formula & symmetry & system & functional & remark & result \\
\hline
zinc-blende SiGe & F-43m & Sn on Ge's site next to interstitial H, an ordered alloy, charge 0, spin 1/2, about C3v symmetry, nucleus: H with 1 Si at 1.56 Å, part of the defect, 4.41 Å from the atom with the most spin & PBEsol on HSE06 geometries & this charge is never the stable one; sensitive to the k-mesh; rough, as it's sensitive to the k-mesh & A_iso(¹H) 35.2 MHz; axial component b of the ¹H hyperfine tensor (with A∥ = a + 2b) 0.09 MHz \\
ZB gallium arsenide & - & complex formed by antisite gallium on the arsenic sublattice and a hydrogen interstitial defect, charge 0, spin 1/2, about Cs symmetry, nucleus: H with 2 Ga at 1.66 to 1.69 Å, part of the defect, 1.69 Å from the atom with the most spin & HSE06 & - & A_iso(¹H) -8.57 MHz; axial component b of the ¹H hyperfine tensor (with A∥ = a + 2b) 3.91 MHz; Voronoi atomic spin population ρ 0.047 electrons; PAW-sphere s spin population of the atom -0.002 electrons; local p-channel spin population (PAW-sphere projection) 0.001 electrons \\
beta-gallium oxide & - & complex formed by gallium-site beryllium and a hydrogen interstitial defect, charge +1, spin 1/2, on the Ga site with 4 O at a mean 1.84 Å, about C1 symmetry, nucleus: H with 1 O at 0.97 Å, part of the defect, 3.14 Å from the atom with the most spin & PBEsol on HSE06 geometries & - & A_iso(¹H) -0.67 MHz; axial component b of the ¹H hyperfine tensor (with A∥ = a + 2b) 1.59 MHz; Voronoi atomic spin population ρ 0.001 electrons \\